DFT results

According to PBEsol, hexagonal calcium gold antimonide (Ca6AuSb2) (P-62m, no. 189) (remark: doubtful: the k-mesh, or the interpolation on it, may be too coarse) has a density of states within about 0.2 eV of the Fermi level of 0.311 states/eV per atom.

According to OFR2, a neutral Ti-on-Ru antisite (next to 6 Ru, 4 Sc and 4 Ti) in tetragonal intermetallic ScTi2Ru3 (P4/mmm, no. 123) (54 atoms per supercell) has a density of states within about 0.4 eV of the Fermi level of 0.471 states/eV per atom.